one-shot HSE06 on r2SCAN+rVV10 orbitals and geometries gives an M-phase (P21/c) Hf0.5Zr0.5O2 (-111) film with 8 layers of metal ions and vacuum on both sides (Hf and Zr in alternate planes, bare) (remark: not checked against measurements; the k-mesh can miss a band edge) an electron affinity (EA) from the bulk conduction band minimum, higher-vacuum-level face of 2.52 eV and a χ (bulk CBM, lower-E_vac side) of 2.49 eV.